Calculated properties

Crystal, Symmetry, Case, Theory, Result
rhombohedral aluminum(III) oxide (Al2O3), R-3c, "corundum-type structure, in compression along [10-10], other stresses relaxed", RPBE, compressive true stress σ_true at 0.8% compressive strain 3.02 GPa; compressive true stress σ_true at 2% compressive strain 7.79 GPa; compressive true stress σ_true at 4% compressive strain 16.4 GPa; compressive true stress σ_true at 6% compressive strain 25.9 GPa; compressive true stress σ_true at 8% compressive strain 36.1 GPa; compressive true stress σ_true at 10% compressive strain 47.2 GPa
rhombohedral lithium metatantalate (LiTaO3), R3c, "LiNbO3-type structure, in compression along [0001], other stresses relaxed", RPBE, compressive true stress σ_true at 12% compressive strain 25.4 GPa
hexagonal gallium mononitride (GaN), P63mc, "wurtzite structure, in compression along [2-1-10], other stresses relaxed", DFT (PBEsol), compressive true stress σ_true at 0.8% compressive strain 2.32 GPa; compressive true stress σ_true at 2% compressive strain 5.94 GPa; compressive true stress σ_true at 4% compressive strain 12.3 GPa; compressive true stress σ_true at 6% compressive strain 19.2 GPa; compressive true stress σ_true at 8% compressive strain 26.7 GPa; compressive true stress σ_true at 10% compressive strain 34.8 GPa
cubic carbon (C), Fd-3m, "in compression along [111], other stresses relaxed", RPBE, compressive true stress σ_true at 24% compressive strain 458.2 GPa; compressive true stress σ_true at 26% compressive strain 496.0 GPa; compressive true stress σ_true at 27.1% compressive strain 497.7 GPa; compressive true stress σ_true at 27.6% compressive strain 497.2 GPa; compressive true stress σ_true at 28% compressive strain 488.2 GPa; compressive true stress σ_true at 28.5% compressive strain 483.2 GPa